We ran r²SCAN+U on MnCoBi2O6 (C2/c) (at T = 300 K) and found that its lattice thermal conductivity within one 100 nm grain (a) is 1.9 W/(m K), its lattice thermal conductivity within one 100 nm grain (b) is 1.8 W/(m K) and its lattice thermal conductivity within one 100 nm grain (c) is 1.9 W/(m K).
We ran r²SCAN+U on AlFeTeO6 (P-31c) (at T = 300 K) and found that its lattice thermal conductivity within one 100 nm grain (a) is 7.9 W/(m K), its lattice thermal conductivity within one 100 nm grain (b) is 7.9 W/(m K) and its lattice thermal conductivity within one 100 nm grain (c) is 7.2 W/(m K).
We ran r²SCAN on rhodium(IV) fluoride (Fdd2) (at T = 300 K) and found that its lattice thermal conductivity within one 100 nm grain (a) is 3.5 W/(m K), its lattice thermal conductivity within one 100 nm grain (b) is 4.5 W/(m K) and its lattice thermal conductivity within one 100 nm grain (c) is 2.0 W/(m K).
When kesterite SnZnCuAgSe4 (at T = 300 K) is calculated with r²SCAN+rVV10, the lattice thermal conductivity within one 100 nm grain (a) is 1.2 W/(m K), the lattice thermal conductivity within one 100 nm grain (b) is 1.2 W/(m K) and the lattice thermal conductivity within one 100 nm grain (c) is 1.1 W/(m K).
When BaSr3Ge2 (Pmc21) (at 600 K) is calculated with r²SCAN, the lattice thermal conductivity within one 100 nm grain (a) is 0.51 W/(m K), the lattice thermal conductivity within one 100 nm grain (b) is 0.53 W/(m K) and the lattice thermal conductivity within one 100 nm grain (c) is 0.47 W/(m K).
We ran r²SCAN+U on IrMnZnO6 (P-31c) (at T = 600 K) and found that its lattice thermal conductivity within one 100 nm grain (a) is 3.5 W/(m K), its lattice thermal conductivity within one 100 nm grain (b) is 3.5 W/(m K) and its lattice thermal conductivity within one 100 nm grain (c) is 2.1 W/(m K).
We ran r²SCAN+rVV10 on gallium monotelluride (R-3m) (at T = 600 K) and found that its lattice thermal conductivity within one 100 nm grain (a) is 4.0 W/(m K), its lattice thermal conductivity within one 100 nm grain (b) is 4.0 W/(m K) and its lattice thermal conductivity within one 100 nm grain (c) is 0.43 W/(m K).
When YAlGeO5 (Pbam) (at 600 K) is calculated with r²SCAN, the lattice thermal conductivity within one 100 nm grain (a) is 3.5 W/(m K), the lattice thermal conductivity within one 100 nm grain (b) is 4.5 W/(m K) and the lattice thermal conductivity within one 100 nm grain (c) is 5.0 W/(m K).
We ran r²SCAN on neodymium aluminium borate (R32) (at T = 300 K) and found that its lattice thermal conductivity within one 100 nm grain (a) is 7.8 W/(m K), its lattice thermal conductivity within one 100 nm grain (b) is 7.8 W/(m K) and its lattice thermal conductivity within one 100 nm grain (c) is 7.0 W/(m K).
We ran r²SCAN on Ru2Ba5O9Cl2 (P63/mmc) (at T = 300 K) and found that its lattice thermal conductivity within one 100 nm grain (a) is 1.2 W/(m K), its lattice thermal conductivity within one 100 nm grain (b) is 1.2 W/(m K) and its lattice thermal conductivity within one 100 nm grain (c) is 0.59 W/(m K).
When Sr6ScAl(BO3)6 (R-3) (at 600 K) is calculated with r²SCAN, the lattice thermal conductivity within one 100 nm grain (a) is 1.4 W/(m K), the lattice thermal conductivity within one 100 nm grain (b) is 1.4 W/(m K) and the lattice thermal conductivity within one 100 nm grain (c) is 1.9 W/(m K).
When Ag2P2O7 (C2/c) (at T = 600 K) is calculated with r²SCAN, the lattice thermal conductivity within one 100 nm grain (a) is 1.6 W/(m K), the lattice thermal conductivity within one 100 nm grain (b) is 1.0 W/(m K) and the lattice thermal conductivity within one 100 nm grain (c) is 1.3 W/(m K).
We ran r²SCAN+rVV10 on AgYSrTe2S (Cmcm) (at T = 300 K) and found that its lattice thermal conductivity within one 100 nm grain (a) is 1.7 W/(m K), its lattice thermal conductivity within one 100 nm grain (b) is 0.93 W/(m K) and its lattice thermal conductivity within one 100 nm grain (c) is 1.2 W/(m K).
We ran r²SCAN+rVV10 on h-boron nitride (at T = 600 K) and found that its lattice thermal conductivity within one 100 nm grain (a) is 140 W/(m K), its lattice thermal conductivity within one 100 nm grain (b) is 140 W/(m K) and its lattice thermal conductivity within one 100 nm grain (c) is 3.2 W/(m K).
When AlInCu2Te4 (I-42m) (at T = 300 K) is calculated with r²SCAN+rVV10, the lattice thermal conductivity within one 100 nm grain (a) is 4.0 W/(m K), the lattice thermal conductivity within one 100 nm grain (b) is 4.0 W/(m K) and the lattice thermal conductivity within one 100 nm grain (c) is 2.8 W/(m K).
When SnBeAg2Se4 (I-42m) (at T = 300 K) is calculated with r²SCAN+rVV10, the lattice thermal conductivity within one 100 nm grain (a) is 0.89 W/(m K), the lattice thermal conductivity within one 100 nm grain (b) is 0.89 W/(m K) and the lattice thermal conductivity within one 100 nm grain (c) is 0.53 W/(m K).